## monoclinic TiHfTaGe₆ (P2), at 1.5 GPa
DFT (r2SCAN) results
maximum distance from Ta to its first-shell neighbors: 2.881 Å
ΔV/V0: -1.050 %